Computed values

one-shot HSE06 on r2SCAN+rVV10 orbitals and geometries predicts that an M-phase (P21/c) ZrO2 (011) film with 8 layers of metal ions and vacuum on both sides (double-sided H2O adsorption, 4 per side per 38 Å² cell) (remark: not checked against measurements; some molecules are loosely bound and turn easily; sensitive to the arrangement of H; the k-mesh can miss a band edge) has an ionisation energy (mean of both faces) of 6.11 eV, an electron affinity (mean of both faces) of 0.69 eV and a calculated band gap (counting any surface states) of 5.4 eV.
one-shot HSE06 on r2SCAN+rVV10 orbitals and geometries predicts that a freestanding (001)-oriented HfO2 thin film 6 cation layers thick, cut from the ferroelectric orthorhombic Pca2_1 phase (polar axis c, 1×2 cell, with 2 × (OH⁻ added on the positive face and H⁺ added on the negative face), doped with 1 N for O and 1 F for O per 52 Å² cell, dopants in the outermost cation layer at the polarization's positive face) (remark: not checked against measurements; includes a lasting rearrangement of the host; sensitive to the arrangement of H; the k-mesh can miss a band edge) has an ionisation energy (polarization's positive face) of 7.41 eV, an ionisation energy (polarization's negative face) of 6.57 eV, an electron affinity (polarization's positive face) of 2.21 eV, an electron affinity (polarization's negative face) of 1.38 eV and a calculated band gap (counting any surface states) of 5.2 eV.